First-principles data

| Crystal | Symmetry | Functional | Result |
|---|---|---|---|
| Pd3Ag4Au2 intermetallic | C2/m, monoclinic | r²SCAN | Im ε_inter at ħω = 0.5 eV 74; Im ε_inter at ħω = 0.75 eV 33; Im ε_inter at ħω = 1 eV 25; Im ε_inter at ħω = 1.25 eV 20; Im ε_inter at ħω = 1.5 eV 18; Im ε_inter at ħω = 2 eV 14 |
| C14H10N2O2 | P-1, triclinic | r2SCAN+rVV10 | E_above_hull 241 meV per atom; cohesive energy 5.33 eV per atom; D_calc 1.52 g/cm^3 |
| Au2SnBi intermetallic | Pm, monoclinic | r²SCAN | Im ε_inter at ħω = 0.5 eV 80; Im ε_inter at ħω = 0.75 eV 79; Im ε_inter at ħω = 1 eV 54; Im ε_inter at ħω = 1.25 eV 39; Im ε_inter at ħω = 1.5 eV 30; Im ε_inter at ħω = 2 eV 18 |
| rhodium(VI) fluoride (RhF6) | Pnma, orthorhombic | r2SCAN+rVV10 | electron effective mass 40.00 m_e |
| Hf6PtAs2 (hafnium platinum arsenide) | P-62m, hexagonal | r²SCAN | theoretical band gap 0.00 eV |
| HoPaSe4 (holmium protactinium selenide) | C2/m, monoclinic | r2SCAN+rVV10 | valence-band hole effective mass at an angle of 5° to the reciprocal axis c* 0.40 m_e; effective mass of holes in the b direction 0.64 m_e; effective mass of holes at 5° to the a-axis 2.0 m_e |
| Sr2Ni2Zn15 intermetallic | R-3m, rhombohedral | r²SCAN | plasma frequency 3.87 eV; root-mean-square Fermi velocity 5.52 ×10⁵ m/s; ρλ 19.4 ×10⁻¹⁶ Ω m²; minimum plasma energy ħω_p 3.47 eV; ω_p,max 4.57 eV; ρλ product along the best axis 14.7 ×10⁻¹⁶ Ω m² |
| KTlIn2Br4 | P2/m | r2SCAN+rVV10 | shortest K–Br bond length 3.25 angstrom; shortest In–Br bond length 3.27 angstrom; shortest Tl–Br bond length 3.30 angstrom |
| strontium metaphosphate (SrP2O6) | P2_1/c, monoclinic | r²SCAN | cell volume per atom 14.2 Å³/atom |
| Li3Cu2W4O16 (lithium copper tungsten oxide) | P1, triclinic | r²SCAN | cell volume per atom 11.0 Å³/atom |
| Sr2PdPt3Sn4 intermetallic | P-4m2, tetragonal | r²SCAN | magnitude of C_Q(Pd) 76.7 MHz; highest Pd NQR frequency 23.0 MHz |
| SrSn3Te4 (strontium tin telluride) | Cmmm, orthorhombic | r2SCAN+rVV10 | mean Bader atomic volume of strontium 20.2 Å3; mean Bader atomic volume of tin 26.3 Å3; mean Bader atomic volume of tellurium 41.9 Å3 |